CI₃F₃Ge (C2/m) by rVV10 → energy of formation -1.08 eV per atom
Ni₃PdTi₂HfAs₄ (Pm) by rev-vdW-DF2 (remark: doubtful: it includes the strain energy of another functional's geometry) → energy of formation -0.71 eV per atom
TiAsSe₄ (P2/m) by HSE06+D3(BJ) (remark: doubtful: it includes the strain energy of another functional's geometry) → energy of formation -0.60 eV per atom
Ir₂InYO₇ (Imma) by BLYP (remark: doubtful: it includes the strain energy of another functional's geometry) → energy of formation -1.80 eV per atom
MoVSiC₃ (P3m1) by mBEEF (remark: doubtful: it includes the strain energy of another functional's geometry) → energy of formation 0.20 eV per atom
ZnNiCoZr (F222) by LAK (remark: doubtful: it includes the strain energy of another functional's geometry) → energy of formation -0.13 eV per atom
CdBaPCl (R3m) by PET-MAD-S 1.6 (machine-learned potential) → energy of formation -1.40 eV per atom
TaNiCo4 (F-43m) by optB88-vdW → energy of formation -0.11 eV per atom
Sb₄As₂SeS₂ (P-1), P-1 ordering by MS-B86bl (remark: doubtful: it includes the strain energy of another functional's geometry) → energy of formation -0.01 eV per atom
Sn₃Ni₂Co (P-3m1) by PBEsol → energy of formation 0.00 eV per atom
Be₃MgPo₄ (P-43m) by HSE06 → energy of formation -0.27 eV per atom
ZnPdO₂ (R-3m) by RPA@r2SCAN → energy of formation -0.79 eV per atom
CrRbTe₂O₈ (P-3) by r2SCAN → energy of formation -1.39 eV per atom
Ti3TaSn2 (P-3m1) by revTPSS (remark: doubtful: it includes the strain energy of another functional's geometry) → energy of formation -0.40 eV per atom
NiInAg₂F₈ (P2/m) by rev-vdW-DF2 → energy of formation -1.76 eV per atom
antimony oxysulfide (C2/m) by r2SCAN+D4 (remark: doubtful: it includes the strain energy of another functional's geometry) → energy of formation -0.75 eV per atom
Mn₃WTe₈ (R-3m) by optB88-vdW (remark: doubtful: it includes the strain energy of another functional's geometry) → energy of formation -0.03 eV per atom
MnMg₆As₂ (P-62m), P-62m configuration, 42% heteroatomic pairs by HSE06 (remark: not the ground state; doubtful: it includes the strain energy of another functional's geometry) → energy of formation -0.21 eV per atom
Lu2GeO2 (I4/mmm) by MACE-MPA-0 (machine-learned potential) → energy of formation -2.69 eV per atom
MgBePbSiAs4 (C2) by rev-vdW-DF2 (remark: doubtful: it includes the strain energy of another functional's geometry) → energy of formation -0.11 eV per atom
KNaNpCl6 (Cm) by r2SCAN (remark: doubtful: it includes the strain energy of another functional's geometry) → energy of formation -2.15 eV per atom
As₂STe₂ (P2/m) by PBEsol+D3(BJ) (remark: doubtful: it includes the strain energy of another functional's geometry) → energy of formation -0.04 eV per atom
Sr2Mg2SiGe (P21/m) by LDA (remark: doubtful: it includes the strain energy of another functional's geometry) → energy of formation -0.52 eV per atom
IrCo₃Ti₂ (R-3m) by PET-OMat-S (machine-learned potential) → energy of formation -0.39 eV per atom
TaWO5 (C2/c) by r2SCAN → energy of formation -2.56 eV per atom
C₄H₄O₂ (P2₁) by rVV10 → energy of formation -0.36 eV per atom
Au₂Pt₇Cu₅W₂ (I-42m) by r2SCAN → energy of formation -0.07 eV per atom
AmNTe (P4/nmm) by LDA → energy of formation -1.19 eV per atom
Al₆Cu₃Co (P3m1) by SevenNet-0 (machine-learned potential) → energy of formation -0.31 eV per atom
WLaO₄ (I4₁/a) by optPBE-vdW (remark: doubtful: it includes the strain energy of another functional's geometry) → energy of formation -2.87 eV per atom
Ta₅C₃As₂ (R-3m) by PBEsol → energy of formation -0.64 eV per atom
Pb4S3Te (Cmmm) by r2SCAN → energy of formation -0.60 eV per atom